gaseous AlCl3(thf), thf: tetrahydrofuran | PBE0-D3(BJ) | shortest center-to-ligand Al-Cl distance 2.106 angstrom | longest Al–Cl coordination distance at the Al center 2.120 angstrom | Al-O bond length (central atom to ligand) 1.886 angstrom | intrinsic atomic orbital charge on the central Al 1.00 e | net atomic charge of the central aluminum atom by Bader partitioning 2.46 e
gaseous AlCl2(OEt), name: dichloro(ethoxo)aluminium | ωB97X-D3(BJ) | shortest centre–ligand Al–Cl bond distance 2.070 angstrom | center-to-ligand d_max(Al–Cl) 2.080 angstrom | Al–O distance 1.670 angstrom | bond angle ∠(Cl–Al–Cl) 120 deg | Cl–Al–O angle 120 deg